{"compound": "a-InGaZnO₄ (cooling rate 270 K/ps)", "system": "O atom (neighbours Ga at 1.83 Å (which has 4 O), In at 2.15 Å (4 O), In at 2.22 Å (6 O), In at 2.31 Å (5 O); 2.43 Å from the defect) at an O vacancy (charge +1; the missing O was bonded to 2 In, 1 Ga and 1 Zn; nearest metals In at 1.9 Å, Zn at 2.3 Å, In at 2.8 Å, Ga at 3.3 Å and Ga at 3.4 Å)", "method": "HSE06 on r²SCAN geometries", "remark": "a learned potential made the glass; it may ionize in a larger cell; this form is never the stable one in HSE06", "Ns↑ − Ns↓ in the atom's PAW sphere [electrons]": 0.011, "p-orbital spin population in the atom's PAW sphere [electrons]": 0.066}